Relaxed structures from a DFT study of a Ge vacancy near the interface of SiO2 on Si0.5Ge0.5(001) strained to Si

They can include metastable forms and reference structures, such as a clean host or a free molecule. Learned potentials proposed many of the starting structures, and made any amorphous part.

A periodic cell (Ge43H6O69Si89), relaxed in r2SCAN:
207
Lattice="10.8886 0 0 0 10.8886 0 0.5626 0.159 30.5215" pbc="T T T"
O 2.877 8.16 0.126
O 8.396 2.667 0.243
Si 4.404 4.143 0.613
Si 1.703 7.086 0.572
Si 3.95 9.318 0.622
Si 1.326 1.232 0.697
Si 7.3 1.54 0.745
Si 9.149 9.095 0.734
Si 9.459 3.783 0.836
Si 7.511 7.341 0.752
Si 2.809 5.393 1.848
Ge 5.633 8.22 1.938
Ge 5.735 2.796 2.025
Si 8.322 5.491 1.993
Ge 0.152 8.229 1.951
Si 2.823 10.874 1.995
Si 8.294 10.818 2.101
Ge 0.124 2.632 2.166
Ge 4.239 1.388 3.339
Ge 4.215 6.749 3.294
Si 1.55 4.087 3.379
Ge 9.73 6.79 3.415
Si 1.505 9.546 3.421
Ge 9.64 1.256 3.545
Si 7.031 4.148 3.461
Si 6.897 9.551 3.469
Si 2.893 8.166 4.731
Si 2.915 2.773 4.764
Si 8.339 2.755 4.841
Ge 0.19 5.398 4.835
Ge 5.564 5.416 4.821
Si 8.326 8.193 4.78
Ge 0.165 10.804 4.923
Ge 5.551 10.898 4.852
Ge 1.585 1.393 6.19
Ge 6.984 1.384 6.238
Si 4.214 4.066 6.245
Si 9.683 4.066 6.234
Ge 1.586 6.81 6.208
Ge 6.984 6.818 6.187
Si 4.179 9.505 6.195
Si 9.633 9.478 6.268
Ge 0.2 2.752 7.629
Si 2.892 5.424 7.641
Si 8.306 5.406 7.582
Ge 0.169 8.16 7.644
Ge 5.607 8.211 7.608
Si 2.867 10.86 7.592
Si 8.313 10.862 7.642
Ge 5.603 2.738 7.668
Ge 4.221 1.289 9.037
Ge 9.692 1.357 9.023
Si 1.569 4.076 9.048
Si 7.005 4.095 9.032
Ge 4.228 6.829 9.041
Ge 9.637 6.755 9.008
Si 6.983 9.522 9.046
Si 1.536 9.561 9.011
Si 2.913 2.709 10.417
Si 8.368 2.767 10.419
Ge 5.628 5.43 10.441
Ge 11.022 5.388 10.427
Si 8.331 8.166 10.413
Si 2.891 8.271 10.414
Ge 5.59 10.8 10.5
Ge 11.044 10.846 10.467
Ge 1.489 6.898 11.721
Ge 7.053 1.348 11.784
Si 4.235 4.065 11.794
Si 9.636 9.49 11.836
Ge 1.603 1.324 11.851
Si 9.692 4.052 11.89
Ge 7.022 6.805 11.871
Si 4.218 9.47 11.974
Si 2.819 5.482 13.023
Ge 5.706 2.777 13.196
Si 8.259 10.782 13.225
Ge 11.084 2.682 13.262
Si 8.382 5.458 13.301
Ge 11.027 8.196 13.265
Ge 5.576 8.028 13.392
Si 2.926 10.906 13.366
Si 1.551 4.213 14.489
Ge 9.702 1.192 14.578
Si 7.103 4.062 14.636
Ge 4.312 1.527 14.711
Ge 4.236 6.348 14.709
Si 1.586 9.446 14.678
Si 6.903 9.525 14.714
Ge 9.635 6.872 14.771
Si 3.555 3.674 15.538
Si 8.432 2.677 16.011
Ge 11.122 5.442 16.038
Si 2.948 7.981 16.021
Si 11.14 10.824 16.075
Si 8.253 8.268 16.17
Ge 5.606 10.946 16.177
O 1.269 1.098 16.696
Si 10.15 3.679 17.262
Si 4.042 9.548 17.349
Si 7.311 1.2 17.441
Si 1.772 6.552 17.462
Si 9.474 9.81 17.459
Ge 6.84 7.066 17.709
Si 3.425 3.977 17.825
O 8.423 0.099 17.937
Si 0.944 2.167 17.894
H 2.986 10.419 17.943
O 2.808 5.459 18.113
O 2.352 2.855 18.384
O 4.892 3.902 18.506
H 9.648 4.132 18.572
O 6.759 2.038 18.725
O 1.024 7.282 18.7
O 9.947 9.032 18.82
Si 5.425 8.544 18.899
O 11.164 1.26 19.069
Si 6.211 3.436 19.341
O 7.418 4.517 19.402
O 9.545 6.429 19.476
Si 10.571 7.688 19.496
Si 7.936 6.075 19.632
O 5.97 9.854 19.767
O 4.764 7.542 20.039
Si 10.866 1.235 20.655
O 5.709 3.171 20.84
O 9.273 1.149 20.994
O 11.018 8.109 20.995
O 0.581 2.602 21.239
O 7.723 6.325 21.247
O 4.633 0.795 21.273
Si 5.623 10.408 21.252
O 0.657 10.771 21.253
O 3.176 2.925 21.571
Si 4.549 7.673 21.641
Si 4.66 2.344 21.741
O 1.554 4.967 21.908
Si 10.906 9.433 21.918
O 6.999 10.894 21.929
O 3.021 7.258 21.975
Si 8.564 0.24 22.145
Si 1.708 3.347 22.112
O 4.892 9.205 22.066
O 9.325 9.7 22.178
O 5.5 6.68 22.486
Si 6.997 6.107 22.676
Si 2.313 6.073 22.814
O 6.974 4.543 23.126
O 5.205 2.518 23.258
O 0.779 9.182 23.314
O 8.758 0.977 23.565
O 1.437 2.871 23.628
O 3.458 5.237 23.602
O 1.346 6.699 23.94
O 7.684 6.948 23.884
Si 6.198 3.493 24.093
H 1.919 3.28 24.355
Si 0.656 8.059 24.466
O 10.008 7.732 24.744
Si 8.098 1.216 25.009
O 7.199 2.561 24.953
Si 3.916 5.122 25.136
O 5.331 4.357 25.156
Si 8.576 7.204 25.204
O 7.203 10.801 25.424
O 2.745 4.216 25.812
O 4.045 6.579 25.81
O 1.332 8.591 25.818
O 9.32 1.448 26.043
O 8.734 5.803 26.021
O 7.959 8.352 26.179
O 5.442 8.837 26.196
H 2.815 10.584 26.323
Si 6.892 9.55 26.413
O 0.778 2.681 26.677
Si 4.553 7.666 26.898
Si 2.147 9.43 26.932
Si 2.057 3.562 27.118
Si 10.172 2.237 27.157
O 9.384 3.616 27.511
Si 8.995 5.194 27.498
O 3.265 8.405 27.55
O 3.159 2.619 27.827
O 5.328 4.162 27.91
O 6.933 10.164 27.921
O 5.429 6.844 27.999
O 1.66 4.77 28.104
O 1.123 9.966 28.07
O 5.421 1.46 28.243
O 10.218 6.041 28.181
O 7.633 5.374 28.346
O 10.367 1.188 28.386
Si 4.608 2.83 28.507
Si 6.045 5.464 28.585
Si 6.189 0.235 28.988
Si 0.61 5.544 29.05
Si 11.034 10.764 29.079
O 9.923 9.736 29.677
O 1.427 6.743 29.765
H 7.77 7.272 29.844
O 5.123 10.227 29.821
O 7.283 0.916 29.958
O 4.45 3.132 30.095
O 10.933 4.492 30.128
H 2.458 2.271 30.201
O 5.761 5.4 30.189
O 0.948 0.323 30.407

A periodic cell (Ge43H6O69Si89, charge +1, net moment 1 μB), relaxed in r2SCAN:
207
Lattice="10.8886 0 0 0 10.8886 0 0.5626 0.159 30.5215" pbc="T T T"
O 2.877 8.15 0.129
O 8.401 2.657 0.245
Si 4.395 4.141 0.612
Si 1.702 7.078 0.567
Si 3.948 9.309 0.617
Si 1.321 1.216 0.692
Si 7.299 1.534 0.739
Si 7.507 7.326 0.742
Si 9.14 9.084 0.721
Si 9.467 3.773 0.828
Si 2.806 5.388 1.853
Ge 0.145 8.221 1.941
Ge 5.633 8.208 1.93
Ge 5.731 2.787 2.016
Si 8.323 5.479 1.984
Si 2.821 10.862 1.992
Si 8.293 10.806 2.093
Ge 0.133 2.626 2.161
Ge 4.24 1.375 3.328
Ge 4.218 6.74 3.288
Si 1.553 4.076 3.377
Si 7.032 4.133 3.447
Ge 9.731 6.777 3.403
Si 1.502 9.531 3.41
Ge 9.644 1.245 3.529
Si 6.897 9.537 3.459
Si 2.892 8.153 4.725
Si 8.34 2.739 4.83
Si 2.918 2.757 4.759
Ge 0.19 5.386 4.829
Ge 5.568 5.402 4.811
Si 8.327 8.176 4.771
Ge 5.551 10.883 4.842
Ge 0.164 10.79 4.913
Ge 1.587 1.371 6.177
Ge 6.987 1.365 6.223
Si 9.685 4.05 6.22
Si 4.218 4.051 6.233
Ge 1.589 6.793 6.198
Ge 6.988 6.797 6.176
Si 4.181 9.49 6.183
Si 9.636 9.461 6.254
Ge 0.201 2.733 7.614
Si 2.895 5.406 7.632
Si 8.312 5.387 7.576
Ge 0.171 8.145 7.633
Ge 5.607 8.189 7.592
Si 2.868 10.839 7.585
Si 8.314 10.842 7.63
Ge 5.608 2.72 7.656
Ge 4.224 1.27 9.021
Ge 9.698 1.334 9.005
Si 1.57 4.054 9.03
Si 7.01 4.073 9.019
Ge 9.646 6.738 8.996
Ge 4.23 6.812 9.028
Si 1.537 9.539 9.002
Si 6.986 9.495 9.025
Si 2.91 2.686 10.4
Si 8.376 2.74 10.404
Ge 5.632 5.41 10.425
Ge 11.031 5.368 10.419
Si 8.334 8.146 10.4
Si 2.892 8.248 10.41
Ge 5.591 10.77 10.474
Ge 11.046 10.827 10.459
Ge 7.062 1.302 11.749
Ge 1.498 6.872 11.72
Ge 1.607 1.304 11.838
Si 4.239 4.038 11.767
Si 9.642 9.464 11.823
Si 9.7 4.026 11.87
Ge 7.028 6.78 11.853
Si 4.22 9.455 11.96
Si 2.832 5.446 13.016
Ge 5.711 2.728 13.14
Si 8.269 10.759 13.212
Ge 11.092 2.664 13.253
Si 8.381 5.423 13.279
Ge 11.028 8.171 13.258
Ge 5.586 8.012 13.37
Si 2.926 10.888 13.358
Si 1.558 4.194 14.49
Ge 9.703 1.178 14.562
Si 7.104 3.994 14.571
Ge 4.324 1.516 14.684
Ge 4.237 6.344 14.694
Si 1.583 9.429 14.668
Si 6.889 9.519 14.7
Ge 9.641 6.823 14.753
Si 3.57 3.665 15.539
Si 8.432 2.655 15.991
Ge 11.129 5.423 16.046
Si 2.936 7.962 16.003
Si 8.273 8.262 16.12
Si 11.138 10.815 16.06
Ge 5.606 10.948 16.175
O 1.261 1.082 16.697
Si 10.143 3.659 17.253
Si 4.016 9.551 17.317
Si 7.316 1.197 17.44
Si 1.775 6.545 17.466
Si 9.477 9.804 17.455
Si 3.433 3.972 17.829
Si 0.94 2.153 17.893
Ge 6.999 7.318 17.918
H 2.952 10.415 17.901
O 8.414 10.968 17.936
O 2.818 5.455 18.11
O 2.355 2.846 18.358
O 4.899 3.904 18.514
H 9.629 4.113 18.558
O 6.785 2.06 18.715
O 1.046 7.286 18.708
O 9.936 8.999 18.803
Si 5.358 8.647 18.951
O 11.162 1.256 19.072
Si 6.22 3.443 19.347
O 7.408 4.557 19.376
O 9.59 6.407 19.511
Si 10.598 7.689 19.513
Si 7.992 6.061 19.703
O 5.883 9.965 19.787
O 4.746 7.602 20.064
Si 10.875 1.265 20.666
O 5.744 3.169 20.849
O 9.283 1.194 21.009
O 11.03 8.144 21
O 0.607 2.643 21.206
O 7.764 6.314 21.295
Si 5.597 10.469 21.305
O 0.661 10.803 21.271
O 4.591 0.837 21.352
O 3.196 3.019 21.538
Si 4.552 7.707 21.678
Si 4.656 2.4 21.765
O 1.543 5.014 21.922
Si 10.904 9.466 21.932
O 6.998 10.947 21.924
O 3.027 7.295 22.007
Si 1.72 3.394 22.097
O 4.913 9.233 22.108
Si 8.566 0.28 22.154
O 9.318 9.733 22.166
O 5.517 6.695 22.477
Si 7.006 6.122 22.718
Si 2.313 6.105 22.84
O 6.986 4.56 23.161
O 5.184 2.581 23.282
O 0.765 9.207 23.33
O 8.754 1.001 23.579
O 1.462 2.875 23.6
O 3.461 5.263 23.613
O 7.68 6.979 23.912
O 1.348 6.73 23.965
Si 6.195 3.522 24.13
H 1.933 3.273 24.34
Si 0.654 8.089 24.489
O 10.008 7.752 24.767
Si 8.085 1.221 25.025
O 7.181 2.565 24.977
O 5.336 4.4 25.184
Si 3.905 5.136 25.153
Si 8.58 7.221 25.233
O 7.192 10.8 25.418
O 2.741 4.202 25.801
O 4.008 6.59 25.835
O 1.336 8.631 25.831
O 8.734 5.811 26.033
O 9.302 1.445 26.063
O 7.962 8.364 26.208
O 5.439 8.831 26.192
H 2.825 10.616 26.349
Si 6.883 9.554 26.417
O 0.766 2.674 26.668
Si 4.543 7.676 26.912
Si 2.154 9.46 26.95
Si 2.043 3.558 27.107
Si 10.163 2.238 27.167
O 9.381 3.621 27.52
Si 8.985 5.197 27.509
O 3.268 8.431 27.569
O 3.139 2.62 27.831
O 5.304 4.167 27.919
O 6.917 10.174 27.92
O 5.42 6.85 28.009
O 1.641 4.779 28.076
O 1.131 9.987 28.091
O 10.198 6.046 28.206
O 5.403 1.466 28.251
O 7.617 5.366 28.348
O 10.362 1.198 28.403
Si 4.586 2.833 28.512
Si 6.03 5.465 28.588
Si 6.176 0.241 28.987
Si 0.604 5.54 29.045
Si 11.021 10.768 29.089
O 9.909 9.727 29.666
O 1.43 6.733 29.763
H 7.765 7.256 29.835
O 5.117 10.228 29.824
O 7.276 0.917 29.954
O 4.426 3.135 30.101
O 10.948 4.476 30.125
H 2.45 2.228 30.172
O 5.752 5.399 30.195
O 0.908 0.311 30.441

A periodic cell (Ge43H6O69Si89, charge +3, net moment 1 μB), relaxed in r2SCAN:
207
Lattice="10.8886 0 0 0 10.8886 0 0.5626 0.159 30.5215" pbc="T T T"
O 2.858 8.13 0.16
O 8.388 2.626 0.275
Si 4.371 4.133 0.596
Si 1.688 7.049 0.571
Si 3.936 9.293 0.609
Si 1.295 1.185 0.668
Si 7.281 1.504 0.74
Si 7.486 7.296 0.732
Si 9.118 9.063 0.694
Si 9.467 3.744 0.821
Si 2.8 5.368 1.896
Ge 5.62 8.179 1.942
Ge 5.691 2.755 2.026
Si 8.307 5.452 1.992
Ge 0.113 8.194 1.955
Si 2.794 10.837 2.001
Si 8.283 10.773 2.118
Ge 0.132 2.593 2.174
Ge 4.212 1.34 3.344
Ge 4.211 6.722 3.308
Si 1.539 4.039 3.398
Si 7.009 4.097 3.438
Ge 9.709 6.745 3.417
Si 1.482 9.498 3.408
Ge 9.635 1.221 3.531
Si 6.884 9.499 3.474
Si 2.888 2.708 4.808
Ge 5.562 5.373 4.846
Si 2.87 8.123 4.764
Si 8.305 8.133 4.813
Si 8.312 2.707 4.861
Ge 0.169 5.348 4.859
Ge 0.142 10.749 4.941
Ge 5.529 10.845 4.869
Ge 1.552 1.314 6.225
Ge 6.964 1.323 6.245
Si 4.204 4.014 6.249
Si 9.664 4.011 6.247
Ge 1.567 6.753 6.222
Ge 6.979 6.753 6.226
Si 4.16 9.456 6.217
Si 9.613 9.425 6.282
Si 8.309 5.342 7.643
Ge 5.569 8.137 7.641
Ge 0.157 2.679 7.671
Ge 5.586 2.682 7.692
Si 2.878 5.362 7.666
Ge 0.155 8.102 7.675
Si 2.843 10.784 7.653
Si 8.285 10.8 7.671
Ge 4.19 1.251 9.056
Ge 9.644 1.285 9.071
Si 1.552 4.009 9.053
Si 6.985 4.025 9.065
Ge 4.207 6.747 9.081
Ge 9.651 6.697 9.055
Si 1.521 9.461 9.072
Si 6.948 9.456 9.057
Si 8.293 8.096 10.429
Si 2.89 2.671 10.457
Si 8.306 2.683 10.485
Ge 11.054 5.319 10.479
Ge 5.614 5.35 10.493
Si 2.86 8.137 10.5
Ge 5.535 10.73 10.504
Ge 11.027 10.778 10.502
Ge 6.942 1.271 11.839
Si 9.603 9.407 11.834
Ge 1.583 1.281 11.864
Si 4.214 4.01 11.863
Si 9.678 3.982 11.887
Ge 1.552 6.712 11.882
Ge 7 6.743 11.904
Si 4.184 9.403 11.983
Ge 10.962 8.056 13.244
Si 8.215 10.707 13.212
Ge 5.541 2.653 13.315
Ge 11.079 2.651 13.278
Si 2.925 5.346 13.294
Si 8.379 5.383 13.306
Ge 5.578 8.019 13.411
Si 2.876 10.825 13.361
Ge 9.636 1.157 14.495
Si 7.185 3.833 14.517
Si 1.565 4.031 14.647
Si 1.469 9.39 14.576
Si 6.901 9.477 14.736
Ge 4.192 1.331 14.849
Ge 9.663 6.728 14.819
Ge 4.325 6.498 14.897
Si 10.949 10.666 15.941
Si 8.445 2.594 16.015
Si 2.849 8.116 15.964
Ge 11.173 5.364 16.142
Si 8.232 8.144 16.123
Si 3.085 3.025 16.154
Ge 5.628 10.852 16.241
O 1.099 0.843 16.614
Si 4.334 4.875 16.91
Si 10.145 3.583 17.283
Si 1.887 6.588 17.428
Si 3.983 9.548 17.385
Si 7.315 1.163 17.471
Si 9.408 9.712 17.455
O 2.412 2.669 17.645
Si 0.915 2.003 17.744
O 3.203 5.663 17.815
O 5.594 4.451 17.861
Ge 7.095 7.324 18.01
H 3.034 10.493 18.034
O 8.407 10.919 17.98
H 9.636 3.938 18.619
O 6.805 2.171 18.653
O 10.081 8.933 18.715
O 1.219 7.186 18.774
Si 5.382 8.627 18.965
O 0.461 1.259 19.095
Si 6.348 3.672 19.107
O 7.641 4.573 19.515
Si 10.761 7.685 19.523
O 9.734 6.42 19.575
O 5.946 9.989 19.687
Si 8.146 6.104 19.791
O 4.844 7.615 20.128
O 5.365 3.52 20.357
Si 10.916 1.351 20.662
O 9.307 1.245 20.918
O 4.684 1.027 21.014
O 11.191 8.245 20.965
O 0.528 2.792 21.157
Si 5.614 10.613 21.16
O 7.821 6.489 21.323
O 0.687 10.921 21.35
Si 4.618 2.583 21.461
O 3.09 3.03 21.508
Si 4.608 7.859 21.728
O 7.008 0.169 21.814
O 1.571 5.149 21.866
Si 10.92 9.54 21.908
Si 8.585 0.303 22.043
O 3.094 7.412 22.044
O 4.862 9.443 22.003
O 9.306 9.739 21.966
Si 1.653 3.521 22.059
O 5.622 6.963 22.605
Si 2.352 6.202 22.821
Si 7.089 6.304 22.766
O 5.343 2.741 22.892
O 7.03 4.733 23.151
O 0.647 9.269 23.358
O 8.818 0.91 23.515
O 1.334 3.044 23.562
O 3.485 5.318 23.573
O 7.867 7.1 23.931
Si 6.232 3.569 23.957
O 1.391 6.818 23.951
H 1.832 3.399 24.306
Si 0.716 8.165 24.527
O 7.192 2.545 24.753
Si 8.093 1.21 24.922
O 10.15 7.762 25.039
O 5.299 4.275 25.079
Si 3.924 5.111 25.106
Si 8.664 7.27 25.325
O 7.188 10.814 25.381
O 1.54 8.787 25.748
O 2.725 4.219 25.759
O 4.096 6.532 25.844
O 9.274 1.482 25.994
O 8.696 5.828 26.086
O 5.463 8.818 26.166
O 7.997 8.411 26.264
Si 6.888 9.579 26.394
O 0.763 2.66 26.623
H 2.979 10.697 26.585
Si 4.594 7.651 26.901
Si 2.26 9.49 27.002
Si 10.158 2.222 27.11
Si 2.032 3.556 27.056
O 9.4 3.603 27.524
Si 8.98 5.172 27.534
O 3.32 8.386 27.59
O 3.129 2.626 27.794
O 5.291 4.179 27.912
O 6.889 10.204 27.899
O 5.486 6.858 28.017
O 1.623 4.757 28.053
O 1.153 9.917 28.121
O 10.182 6.029 28.248
O 10.36 1.144 28.326
O 5.385 1.482 28.282
O 7.63 5.299 28.412
Si 4.559 2.85 28.492
Si 6.041 5.456 28.594
Si 6.153 0.241 28.979
Si 0.603 5.504 29.04
Si 11.013 10.736 29.05
O 9.892 9.706 29.653
O 1.438 6.684 29.779
H 7.739 7.222 29.83
O 5.102 10.216 29.827
O 7.259 0.883 29.973
O 4.368 3.157 30.086
O 10.963 4.436 30.136
H 2.444 2.195 30.16
O 5.735 5.395 30.208
O 0.857 0.307 30.43

A periodic cell (Ge43H6O69Si89, charge +1, net moment 1 μB), relaxed in r2SCAN:
207
Lattice="10.8886 0 0 0 10.8886 0 0.5626 0.159 30.5215" pbc="T T T"
O 2.861 8.164 0.131
O 8.382 2.663 0.257
Si 4.4 4.151 0.607
Si 1.691 7.085 0.568
Si 3.939 9.324 0.6
Si 1.307 1.238 0.684
Si 7.285 1.534 0.748
Si 7.498 7.338 0.743
Si 9.135 9.097 0.72
Si 9.45 3.781 0.832
Si 2.804 5.395 1.86
Ge 5.62 8.222 1.929
Ge 5.714 2.791 2.032
Si 8.309 5.49 1.994
Ge 0.133 8.227 1.953
Si 2.807 10.876 1.986
Si 8.285 10.812 2.111
Ge 0.115 2.632 2.171
Ge 4.218 1.382 3.342
Ge 4.207 6.758 3.292
Si 1.54 4.081 3.383
Ge 9.716 6.785 3.417
Si 1.491 9.545 3.408
Ge 9.628 1.259 3.543
Si 7.017 4.144 3.454
Si 6.881 9.542 3.469
Si 2.876 8.166 4.739
Si 2.891 2.758 4.789
Ge 0.177 5.39 4.847
Ge 5.557 5.421 4.825
Si 8.306 8.18 4.796
Si 8.319 2.753 4.853
Ge 0.15 10.796 4.925
Ge 5.533 10.89 4.861
Ge 1.553 1.37 6.211
Ge 6.964 1.378 6.24
Si 4.202 4.072 6.236
Si 9.668 4.058 6.242
Ge 1.571 6.806 6.21
Ge 6.973 6.803 6.21
Si 4.159 9.5 6.204
Si 9.616 9.474 6.266
Si 8.305 5.393 7.62
Ge 5.573 8.192 7.627
Si 2.844 10.839 7.627
Ge 0.16 2.729 7.659
Ge 5.587 2.748 7.671
Si 2.878 5.418 7.651
Ge 0.152 8.156 7.652
Si 8.293 10.853 7.651
Ge 4.188 1.32 9.025
Si 1.548 4.067 9.039
Ge 9.643 6.754 9.03
Si 1.512 9.525 9.046
Si 6.951 9.516 9.038
Ge 9.646 1.337 9.062
Si 6.993 4.078 9.057
Ge 4.207 6.806 9.072
Si 2.883 2.724 10.439
Si 8.298 8.157 10.412
Si 8.315 2.732 10.483
Ge 5.621 5.411 10.477
Ge 11.034 5.37 10.454
Si 2.849 8.214 10.474
Ge 5.55 10.821 10.466
Ge 11.028 10.834 10.497
Ge 6.941 1.332 11.846
Si 4.217 4.056 11.831
Ge 1.519 6.788 11.836
Si 9.599 9.469 11.833
Ge 1.571 1.347 11.865
Si 9.677 4.045 11.889
Ge 7.006 6.814 11.889
Si 4.175 9.524 11.922
Si 2.921 5.432 13.212
Si 8.218 10.763 13.23
Ge 5.558 2.728 13.303
Ge 11.09 2.728 13.303
Si 8.359 5.421 13.306
Ge 5.546 8.135 13.32
Ge 10.945 8.107 13.252
Si 2.891 10.917 13.365
Ge 9.611 1.248 14.523
Si 7.026 4.046 14.607
Si 1.631 4.126 14.624
Si 1.497 9.437 14.55
Si 6.891 9.49 14.724
Ge 4.371 6.562 14.751
Ge 9.617 6.779 14.824
Ge 4.194 1.461 14.865
Si 2.879 8.129 15.944
Si 10.933 10.677 15.916
Si 8.36 2.69 16.029
Ge 0.302 5.41 16.105
Si 3.213 3.27 16.196
Si 8.067 8.053 16.19
Ge 5.611 10.898 16.208
O 1.081 0.833 16.634
Si 10.142 3.626 17.238
Si 4.61 5.098 17.233
Si 1.907 6.609 17.427
Si 3.981 9.589 17.373
Si 9.352 9.643 17.379
Si 7.314 1.148 17.47
O 2.41 2.771 17.583
Si 0.934 2.062 17.688
Ge 6.611 6.881 17.798
O 3.246 5.776 17.916
O 8.413 10.894 17.902
H 3.001 10.523 17.994
O 5.325 4.048 18.269
H 9.736 4.014 18.601
O 1.121 7.162 18.736
O 10.045 8.963 18.692
O 6.857 1.968 18.803
Si 5.322 8.53 18.932
O 0.515 1.359 19.084
Si 6.386 3.434 19.324
O 9.543 6.452 19.419
O 7.665 4.416 19.526
Si 10.642 7.652 19.45
Si 7.977 6.022 19.67
O 5.962 9.83 19.73
O 4.667 7.575 20.098
Si 10.954 1.275 20.634
O 5.637 3.266 20.726
O 9.344 1.159 20.903
O 11.058 8.124 20.937
O 4.668 0.843 21.179
O 7.734 6.38 21.249
Si 5.647 10.451 21.203
O 0.709 10.786 21.225
O 0.57 2.642 21.299
O 3.16 2.936 21.548
Si 4.659 2.39 21.661
Si 4.539 7.739 21.707
O 7.043 10.95 21.819
O 1.576 5.013 21.928
Si 10.937 9.446 21.867
Si 8.611 0.266 22.056
Si 1.721 3.389 22.135
O 3.021 7.338 22.087
O 4.924 9.278 22.071
O 9.349 9.713 22.085
O 5.52 6.748 22.515
Si 7.012 6.156 22.685
Si 2.32 6.106 22.862
O 6.982 4.585 23.103
O 5.241 2.55 23.166
O 0.771 9.174 23.278
O 8.789 0.969 23.497
O 3.475 5.256 23.619
O 1.478 2.919 23.657
O 7.724 6.981 23.884
Si 6.216 3.502 24.042
O 1.338 6.704 23.991
H 1.973 3.326 24.375
Si 0.667 8.093 24.469
O 10.026 7.78 24.799
Si 8.125 1.212 24.942
O 7.222 2.553 24.877
O 5.348 4.327 25.138
Si 3.948 5.118 25.145
Si 8.594 7.227 25.22
O 7.234 10.8 25.385
O 2.772 4.224 25.829
O 4.094 6.571 25.825
O 1.377 8.675 25.782
O 9.342 1.459 25.983
O 8.736 5.814 26.021
O 7.955 8.358 26.2
O 5.446 8.859 26.192
Si 6.9 9.57 26.394
H 2.862 10.635 26.397
O 0.784 2.685 26.667
Si 4.572 7.68 26.901
Si 2.174 9.46 26.941
Si 10.172 2.235 27.119
Si 2.059 3.563 27.115
O 9.38 3.609 27.491
Si 8.99 5.188 27.488
O 3.273 8.405 27.548
O 3.15 2.615 27.837
O 5.301 4.189 27.913
O 6.935 10.197 27.899
O 5.447 6.873 28.018
O 1.657 4.767 28.108
O 1.13 9.958 28.084
O 5.426 1.485 28.25
O 10.207 6.032 28.188
O 10.349 1.176 28.348
O 7.63 5.358 28.345
Si 4.598 2.846 28.505
Si 6.044 5.478 28.585
Si 6.184 0.246 28.974
Si 0.602 5.536 29.046
Si 11.022 10.767 29.059
O 9.912 9.74 29.671
O 1.416 6.736 29.771
H 7.765 7.26 29.836
O 5.115 10.228 29.802
O 7.272 0.904 29.971
O 4.439 3.143 30.097
O 10.929 4.485 30.132
H 2.447 2.285 30.2
O 5.765 5.406 30.195
O 0.914 0.345 30.399
